First-principles data

Q: What does r2SCAN+rVV10 give for CsRb2Au3P2 [R-3m]?
A: The hole effective mass mh* in the (001) plane is 0.87 m₀ and the c-axis hole effective mass is 0.66 m₀.

Task: estimate the r2SCAN meta-GGA result for NaAg2PS4 [I-42m].
Answer: hole effective mass mh* in the (001) plane 1.1 m₀ and c-axis hole effective mass 0.63 m₀

Q: What does r2SCAN+rVV10 give for BiAsS₃ [No. 62]?
A: The c-axis hole effective mass is 0.95 m₀, the m*h,b is 1.0 m₀ and the hole effective mass along the a axis is 1.2 m₀.

Q: What does r2SCAN+rVV10 give for KBaSeBr [P4/mmm]?
A: The hole effective mass mh* in the (001) plane is 0.51 m₀ and the c-axis hole effective mass is 28 m₀.

Task: estimate the r2SCAN+rVV10 result for CrSeCl [No. 156].
Answer: hole effective mass mh* in the (001) plane 2.5 m₀ and c-axis hole effective mass 4.1 m₀

Q: What does r2SCAN+rVV10 give for AgRaBr₃ [No. 12]?
A: The m*h,b is 0.67 m₀, the mh* at 10° from [10−1] is 2.0 m₀ and the effective hole mass along a direction tilted 30° from the normal to the a–b plane is 3.8 m₀.

Task: estimate the r2SCAN+U result for K3MoF8 [C2/c].
Answer: mh* (2° from c) 10 m₀

Q: What does r2SCAN+rVV10 give for CsRbMoSeS2 [C2/m]?
A: The m*h,b is 2.2 m₀, the effective mass of holes at 7° to the bc-plane normal is 4.4 m₀ and the mh* (7° from c) is 5.3 m₀.

Q: What does r2SCAN meta-GGA give for BiGdSr₂O₆ [No. 14]?
A: The m*h,b is 0.98 m₀, the hole effective mass along the a axis is 1.6 m₀ and the out-of-plane hole effective mass (⊥ ab) is 25 m₀.

Q: What does r2SCAN meta-GGA give for GdLuP₂O₈ [No. 119]?
A: The hole effective mass mh* in the (001) plane is 2.7 m₀ and the c-axis hole effective mass is 7.7 m₀.

Task: estimate the r2SCAN+U result for MnCeRbO₄ [No. 74].
Answer: hole effective mass along the a axis 0.78 m₀, c-axis hole effective mass 12 m₀ and m*h,b 16 m₀

Task: estimate the r2SCAN+rVV10 result for GaNa₂K₃Br₆ [No. 12].
Answer: m*h,b 3.6 m₀, mh* (5° from c) 4.7 m₀ and effective mass of holes at 5° to the bc-plane normal 27 m₀

Task: estimate the r2SCAN meta-GGA result for KCa4(BO3)3 [Ama2].
Answer: hole effective mass along the a axis 2.9 m₀, c-axis hole effective mass 4.9 m₀ and m*h,b 22 m₀

Task: estimate the r2SCAN meta-GGA result for NaLi2Np3S6 [C2/m].
Answer: m*h,b 0.42 m₀, mh* at 18° from [101] 1.7 m₀ and mh* at 23° from [10−1] 34 m₀

Task: estimate the r2SCAN meta-GGA result for CdMg₂K₃F₉ [No. 164].
Answer: hole effective mass mh* in the (001) plane 5.8 m₀ and c-axis hole effective mass 25 m₀

Task: estimate the r2SCAN meta-GGA result for Cs5RbF6 [C2/m].
Answer: mh* at 4° from [10−1] 1.9 m₀, m*h,b 3.4 m₀ and mh* at 4° from [101] 3.5 m₀

Task: estimate the r2SCAN+U+rVV10 result for FeCuCs₂Br₆ [No. 139].
Answer: hole effective mass mh* in the (001) plane 0.58 m₀ and c-axis hole effective mass 0.88 m₀

Q: What does r2SCAN meta-GGA give for Sm3TbO6 [R-3]?
A: The hole effective mass mh* in the (001) plane is 4.3 m₀ and the c-axis hole effective mass is 16 m₀.

Task: estimate the r2SCAN+rVV10 result for yttrium sulfide [No. 167].
Answer: hole effective mass mh* in the (001) plane 1.6 m₀ and c-axis hole effective mass 1.3 m₀

Q: What does r2SCAN+U give for nickel trifluoride [No. 5]?
A: The effective hole mass along a direction tilted 25° from the normal to the a–b plane is 1.3 m₀, the mh* at 14° from [10−1] is 3.3 m₀ and the m*h,b is 13 m₀.

Task: estimate the r2SCAN meta-GGA result for RuP3O9 [C2/c].
Answer: c-axis hole effective mass 8.9 m₀ and m*h,b 13 m₀

Q: What does r2SCAN+U give for ZnFeO₅As [No. 19]?
A: The c-axis hole effective mass is 12 m₀, the hole effective mass along the a axis is 13 m₀ and the m*h,b is 19 m₀.

Q: What does r2SCAN+U give for CrV2MoO6 [R3]?
A: The hole effective mass mh* in the (001) plane is 4.9 m₀ and the c-axis hole effective mass is 4.1 m₀.

Q: What does r2SCAN meta-GGA give for Mg₂K₂PoO₆ [No. 12]?
A: The m*h,b is 3.5 m₀, the hole effective mass at 7° from the a axis is 4.8 m₀ and the effective hole mass along a direction tilted 7° from the normal to the a–b plane is 9.8 m₀.

Task: estimate the r2SCAN+rVV10 result for CeLi₂Cs₃Cl₉ [No. 164].
Answer: hole effective mass mh* in the (001) plane 1.9 m₀

Q: What does r2SCAN+rVV10 give for ordered In₀.₅Al₀.₅Sb [No. 122]?
A: The hole effective mass mh* in the (001) plane is 0.37 m₀ and the c-axis hole effective mass is 0.36 m₀.

Q: What does r2SCAN meta-GGA give for Cd₂CaTeO₆ [No. 14]?
A: The hole effective mass at 9° from the a axis is 6.4 m₀, the m*h,b is 8.1 m₀ and the effective hole mass along a direction tilted 9° from the normal to the a–b plane is 10 m₀.

Q: What does r2SCAN+rVV10 give for PdCaCl₆ [No. 163]?
A: The hole effective mass mh* in the (001) plane is 10 m₀ and the c-axis hole effective mass is 8.0 m₀.

Q: What does r2SCAN meta-GGA give for Ag3Sc(AsO4)2 [C2/m]?
A: The effective hole mass along a direction tilted 6° from the normal to the a–b plane is 2.8 m₀, the m*h,b is 11 m₀ and the hole effective mass at 6° from the a axis is 21 m₀.

Task: estimate the r2SCAN+rVV10 result for C₁₁H₁₆BrN [No. 4].
Answer: m*h,b 10 m₀, effective mass of holes at 2° to the bc-plane normal 16 m₀ and mh* (2° from c) 44 m₀

Task: estimate the r2SCAN+rVV10 result for C₈H₁₈N₃OP [No. 2].
Answer: mh* (6° from c) 8.3 m₀, effective mass of holes at 28° to the bc-plane normal 28 m₀ and mh* at 2° from [1−10] 44 m₀

Q: What does r2SCAN+rVV10 give for Cs2PaSeI5 [I4mm]?
A: The hole effective mass mh* in the (001) plane is 2.5 m₀ and the c-axis hole effective mass is 0.88 m₀.